formula & space group & system & theory & result \\
\hline
Ga2In4P3As3 & Cm, No. 8 & biaxial ε_∥ = -1%, (001) plane & PBEsol & ΔE vs. the undeformed cell 2.340 meV atom⁻¹; mean in-plane normal stress in the tension-positive convention -1.378 GPa \\
TiNbAl6 & C2/m & +2% biaxial strain in the (100) plane & LDA & lattice constant a 9.304 Å; b-axis lattice constant 3.862 Å; cell length c 7.731 Å; mass per unit volume 3.981 g/cm^3; mean nearest-neighbour (NN) spacing 2.728 Å; shortest bond length from Ti to its first coordination sphere 2.720 Å \\